According to PET-MAD-S 1.6 (machine-learned potential), the (100) surface of Rb2CdF2Cl2 [I4/mmm] (4.6 Å film) has a specific surface energy of 0.31 J m-2.
At the DFT-PBEsol level, Pb replacing Y (Pb<sub>Y</sub>) in B<sub>6</sub>Y [Pm-3m, #221] (1 out of 8) shows an energy of substitution of 4.13 eV.
According to PET-MAD-S 1.6+D3(BJ) (machine-learned potential), Sn replacing Sb (Sn<sub>Sb</sub>) (site 2 of 8) in ordered Ga<sub>0.625</sub>Al<sub>0.375</sub>Sb [Cm, #8] (1 out of 24) has an energy of substitution of 0.75 eV.
At the DFT-PBEsol level, a (110)-oriented surface of BaCa<sub>2</sub>Sn [Cmcm, #63] (thickness t = 9.5 Å) shows an electronic DOS in a window of about ±0.2 eV centered on the Fermi energy of 1.010 states/eV per atom.
At the WC level, a (110)-oriented surface of AuCu<sub>2</sub> [I4/mmm, #139] (thickness t = 6.5 Å) shows an E<sub>vac</sub> − E<sub>F</sub> of 5.08 eV.
According to DFT-HSE06, Ag2ZnSiSe2Te2 [Fmm2] has a formation energy per atom of -0.35 eV atom⁻¹.
At the r2SCAN+D3(BJ) level, an ultrathin sheet of ordered Zr<sub>0.5</sub>Ti<sub>0.5</sub>SSe [P2/m, #10] (layer number N = 1) shows an average nearest-neighbor distance of 2.511 angstrom, a vertical distance between the top and bottom atoms of 3.224 angstrom, a unit cell dimension a of 3.604 angstrom and a lattice parameter b of 6.250 angstrom.
According to DFT-HSE06, a (100)-oriented surface of Nb<sub>2</sub>Rh [I4/mcm, #140] (thickness t = 12.4 Å) has an E<sub>vac</sub> − E<sub>F</sub> of 3.79 eV.
According to DFT-r2SCAN, HfNiP [P6<sub>3</sub>/mmc, #194] has a mean atomic volume of 14.3 Å³/atom.
According to PET-OMat-S+D3(BJ) (machine-learned potential), a neutral Ga vacancy (site 4 of 4) in Ga2AlAsSb2 [Pm] (24-atom cell, from the pure elements) has an energy of formation of 2.21 eV.
At the DFT-HSE06 level, NiCu5Al6 [Cmmm] shows an electronic DOS in a window of about ±0.4 eV centered on the Fermi energy of 0.166 states/eV per atom.
At the r2SCAN+SOC level, a neutral Cu vacancy (V<sub>Cu</sub>) in CuRh<sub>3</sub>Sc<sub>4</sub> [P4/mmm, #123] (cell size N<sub>atoms</sub> = 32) shows an electronic DOS in a window of about ±0.4 eV centered on the Fermi energy of 0.494 states/eV per atom.
At the HISS level, a neutral Zn vacancy (V<sub>Zn</sub>) (site 1 of 2) in Pd<sub>5</sub>TaZn<sub>4</sub> [P4/mmm, #123] (cell size N<sub>atoms</sub> = 40) shows an electronic DOS in a window of about ±0.4 eV centered on the Fermi energy of 0.267 states/eV per atom.
According to HISS, AsClSe [P6<sub>3</sub>mc, #186] has an electron effective mass m* of 0.29 mₑ.
At the DFT-r2SCAN level, a (010)-oriented surface of Ge<sub>2</sub>NiPt [P2<sub>1</sub>/m, #11] (thickness t = 3.6 Å) shows a specific surface energy of 1.05 J m-2.
According to DFT-PBEsol, a (11-20)-oriented surface of BaCu<sub>2</sub>In [R-3m, #166] (thickness t = 6.7 Å) has an E<sub>vac</sub> − E<sub>F</sub> of 3.32 eV.
According to DFT-r2SCAN, Ni2AuInSb [P3m1] has an electronic DOS in a window of about ±0.2 eV centered on the Fermi energy of 0.383 states/eV per atom.
At the rVV10 level, a neutral S antisite on the Ge site (S<sub>Ge</sub>) (6-fold site) in ordered GeSb<sub>2</sub>S<sub>0.5</sub>Te<sub>3.5</sub> [Cm, #8] (cell size N<sub>atoms</sub> = 42) shows an average outward breathing displacement of the defect's nearest neighbours of 0.130 angstrom and a largest displacement magnitude among host-lattice atoms of 0.175 angstrom.
According to DFT-HSE06, MgS [F-43m] (remark: doubtful: the differences between the cells may be largely numerical noise or rounding) has an elastic constant C<sub>11</sub> of 79.02 GPa and an elastic constant C<sub>12</sub> of 55.75 GPa.
According to DFT-PBEsol, a neutral Ga-on-As antisite in Ba2GaAsP [Pmmn] (30-atom cell) has an electronic DOS in a window of about ±0.4 eV centered on the Fermi energy of 0.388 states/eV per atom.
At the GW (G₀W₀@r2SCAN) level, a neutral S vacancy in Cs2Cu2SSe [Amm2] (36-atom cell) shows a computed largest E<sub>g</sub> near the Fermi energy of 2.359 eV and a computed occupied-unoccupied gap of 2.359 eV.
According to DFT-PBEsol, a (010)-oriented surface of RbS<sub>2</sub>Sb [P-1, #2] (thickness t = 9.2 Å) has a specific surface energy of 0.26 J m-2.
At the DFT (LDA) level, Fe replacing Si (Fe<sub>Si</sub>) in monoclinic Cu<sub>2</sub>S<sub>3</sub>Si (1 out of 6) shows a net μ<sub>spin</sub> per cell of 4 Bohr magnetons and a maximum spin magnetic moment on a single atom of 3.091 Bohr magnetons.
At the DFT-r2SCAN level, a neutral Au vacancy (V<sub>Au</sub>) in Au<sub>2</sub>PdZn<sub>2</sub> [R-3m, #166] (cell size N<sub>atoms</sub> = 35) shows an average outward breathing displacement of the defect's nearest neighbours of -0.123 angstrom and a largest displacement magnitude among host-lattice atoms of 0.356 angstrom.